Calculations on the (110) surface of LaTaN2F2 (Cmc21) (7.5 Å film) with PBE yield a CBM depth below vacuum of 2.2 eV.

With rev-vdW-DF2, we obtain for an isolated sheet of PbBr2 (Cmce) (1 layer) a CBM depth below vacuum of 4.4 eV.